We ran the study of a defect (r²SCAN, against HSE06's band edges) on a chromium-on-gallium substitution in GaAl₃N₄ (space group Pm) and found that its defect formation enthalpy at mid-gap EF under the growth conditions most favourable to the defect is 1.34 eV.
We ran DFT-r2SCAN on LaYNi₁₀ (space group Pmmm) and found that its calculated density is 8.28 g/cc, its energy relative to competing phases is 2 meV atom⁻¹, its cohesive energy per atom is 4.81 eV atom⁻¹ and its total density of states (TDOS) at EF is 0.70 per eV per atom.